First-principles data

## ordered Hg$_{0.75}$Cd$_{0.25}$Te (space group P$\bar{4}$3m), iodine in an interstitial position (I$_{i}$)
r2SCAN+rVV10 results
relaxation volume of one I interstitial: 44.8 Å3
change in total cell magnetisation on addition of one iodine atom: 0.00 μB

## Ti6GaC (space group R-3), interstitial I
r²SCAN results
relaxation volume of one I interstitial: 28.3 Å3
change in total cell magnetisation on addition of one iodine atom: -4.2 μB

## Zr$_5$N$_6$ (space group C2/m), iodine in an interstitial position (I$_{i}$)
r²SCAN results
relaxation volume of one I interstitial: 19.9 Å3
change in total cell magnetisation on addition of one iodine atom: 0.00 μB